We ran HSE03 on Cd2N (Pbcn, #60) and found that its theoretical band-gap energy is 0.00 eV. We ran r²SCAN on Gd2Mn2O7 (C2/m) (-2.4% uniaxial strain along [100]) and found that its theoretical band-gap energy is 0.00 eV.